PBE run on Zr₃Si₅C₈ (space group P3m1, #156), -1% [0001] uniaxial strain (remark: without LO-TO splitting) finished: highest-frequency Γ mode without LO–TO splitting = 874 1/cm
PBEsol run on Ga₂AlP₂As (space group I4̄m2, #119) finished: orientationally averaged effective hole mass (harmonic average) = 0.211 mₑ, shear modulus (VRH average) = 47.18 GPa, isotropic Young's modulus in the Voigt–Reuss–Hill (VRH) scheme = 118.4 GPa, C11 = 153.2 GPa, C12 = 30.40 GPa
r2SCAN+rVV10 run on ordered Hf₀.₅Ti₀.₅Cl₄ (space group P2, #3), +1.5% [001] uniaxial strain finished: computed electronic band gap = 2.6 eV
PBE run on MnFe₂CoNi₈ (space group Pmm2, #25), -1.2% [010] uniaxial strain finished: volume per atom = 11 Å^3/atom